First-principles data

At the PET-OMAD-S (machine-learned potential) level, orthorhombic Al6P5As [Pmm2] shows an average volume per atom of 20.8 Å3/atom. At the r2SCAN level, ScMo5 [C2/m] (remark: without LO-TO splitting) shows a highest optical phonon frequency at Γ of 293 1/cm. At the PET-OMat-S (machine-learned potential) level, orthorhombic ZrAl [Cmcm] (in the unit cell of ZrSi) shows a minimum optical phonon frequency ω_min at the Γ point (imaginary modes negative) of 139.4 1/cm. At the PBEsol level, tetragonal ZrCoNiSi2 [I-4m2] (uniaxially strained by -2% along [001]) shows a theoretical E_gap of 0.00 eV. According to PET-OMAD-S (machine-learned potential), Lu2NbVO8 [I-4] has an average volume per atom of 11.6 Å3/atom. According to r2SCAN, orthorhombic ordered ZnS0.4Se0.6 [Imm2] (uniaxially strained by +2.4% along [010]) has an average volume per atom of 21.6 Å3/atom. According to BEEF-vdW, tungstenite (tungsten disulfide) [P6_3/mmc] (shear strain of +1.12% between the [11-20] and [0001] directions) has a strain energy per atom of 0.049 meV/atom and a shear stress σs of 0.063 GPa. At the PET-OMAD-S (machine-learned potential) level, hexagonal Mg4Pt2InAl [P-6m2] shows a C44 of 34.70 GPa, a Poisson's ratio from the Hill-averaged bulk and shear moduli of 0.310, a speed of sound (longitudinal, polycrystalline) of 4.491 km s⁻¹, a transverse sound velocity vt of the polycrystalline aggregate of 2.358 km s⁻¹ and a Debye temperature (elastic) of 296.8 K. At the PBEsol level, LuNiCuZn [R3m] shows a ΔHf of -0.29 eV per atom. At the LDA level, monoclinic ordered Ba0.25Sr0.75C2 [C2] (remark: doubtful: the cell isn't fully relaxed) shows a hole effective mass mh* harmonically averaged over directions of 3.663 m_0 and an energy of mixing ΔE_mix (reference states: BaC2 and SrC2, both in space group C2/c) of 5.985 meV/atom. At the PBEsol+DMFT level, cubic NbFeCoSi [F-43m] shows a highest long-lived on-site d-electron moment in the paramagnetic (PM) phase of 0.707 μB, a max. d-shell μ_inst of 1.782 μB and a quasiparticle mass renormalisation of 2.327. According to PET-OMat-S (machine-learned potential), hexagonal ScTa2Zn6 [P6/mmm] (remark: without LO-TO splitting) has a highest optical phonon frequency at Γ of 250 1/cm.